With r2SCAN+rVV10, we obtain for a freestanding HfO2 membrane with (001) faces and 6 cation layers, derived from the polar oIII polymorph (Pca2_1) (P ∥ c, 1×2 supercell of area 52 Å², 2 OH⁻/H⁺ adsorbate pairs on the +/− polar faces, 1 Ca on Hf sites plus 1 V_O, dopants in the first cation layer at the − face) (remark: not checked against measurements) a smallest separation between calcium and a vacant oxygen site of 1.63 Å.